With PBE, we obtain for a neutral S vacancy (next to 1 Mg and 3 Zn) in Mg2Zn2S3Se (space group P3m1) (32-atom cell) a calculated largest gap near EF of 2.176 eV and a calculated energy gap between occupied and unoccupied states of 2.176 eV.
With PBE, we obtain for the Bi_Hf defect in a sheet of HfS2Se2Ti (with 25% bismuth) a z_max − z_min of the atomic positions of 3.155 angstrom, an average of the 6 shortest interatomic distances from the doping site of 2.819 angstrom and a relative variation of the area per atom of 2.290 %.